Calculated properties

amorphous InGaZnO₄ with a low mass density of 5.53 g cm⁻³, Zn atom (neighbours O at 1.93, 1.94 and 2.07 Å; H at 1.76 Å; nearest metal In at 2.84 Å; 1.76 Å from the defect) at interstitial H (charge -1; as H on metal; nearest metals Zn at 1.8 Å, In at 1.9 Å, Zn at 2.5 Å, Ga at 2.8 Å and In at 3.1 Å)
functional: HSE06 on r2SCAN geometries
remark: such values missed their lab check; a learned potential made the glass; usually not the lowest form at this charge
⁶⁷Zn quadrupolar coupling constant C_Q: -32.3 MHz
quadrupole asymmetry parameter η: 0.47